Simulation summary

transition-state theory on rev-vdW-DF2//r2SCAN+rVV10 (no better than guessing on published processes) run on bare Mo(110) versus amorphous Si₃N₄ with 4.3 NH₂ and 4.3 NH per nm², initial uptake of MoCl5 after the inhibitor (dimethylamino)trimethylsilane (100 Pa; a layer with a one-molecule gap in each cell wherever it stays), precursor at 10 Pa (remark: this method missed its lab check on sticking probabilities; first steps on ideal surfaces, not a film's selectivity; one patch of a glass that a learned potential made; the slab has a lower form; this approach missed its lab check on selectivity; uptake on Mo(110) may be too high; uptake on Si3N4 may be too high) finished: log10 uptake rate on Mo(110) minus log10 uptake rate on Si₃N₄ at 250 °C = 0.0, log10 uptake rate on Mo(110) minus log10 uptake rate on Si₃N₄ at 400 °C = 0.5